DFT results

DFT-r2SCAN run on MnCrV [P4mm, #99] finished: position of the reflectivity dip = 460 nm, reflectance at the local minimum of the reflection spectrum = 48 %
DFT-r2SCAN run on AlInLa [P-6m2, #187] finished: position of the reflectivity dip = 520 nm, reflectance at the local minimum of the reflection spectrum = 43 %